{"formula": "RbAmPo2", "sg": "R-3m", "xc": "r²SCAN+rVV10", "cell volume per atom [Å^3/atom]": 41.2}